r²SCAN run on trigonal Ge3Si2Sn (P3m1), biaxially strained by +0.5% in the (0001) plane finished: ΔE vs. the undeformed cell = 0.544 meV per atom, half-trace of the in-plane stress tensor (compression negative) = 0.833 GPa
PET-MAD-S 1.6 (machine-learned potential) run on Ni2GeSi (Pmc21), +3% biaxial strain in the (001) plane finished: ΔE vs. the undeformed cell = 10.62 meV per atom, half-trace of the in-plane stress tensor (compression negative) = 4.257 GPa
SevenNet-l3i5 (machine-learned potential) run on orthorhombic Cl4CoLi2 (Cmmm), [010] axis strained uniaxially by +0.5% finished: ΔE vs. the undeformed cell = 0.038 meV per atom, uniaxial normal stress (compression negative) = 0.127 GPa
MACE-MPA-0 (machine-learned potential) run on NbW3 (Cmmm), -1.5% biaxial strain in the (001) plane finished: ΔE vs. the undeformed cell = 12.26 meV per atom, half-trace of the in-plane stress tensor (compression negative) = -8.146 GPa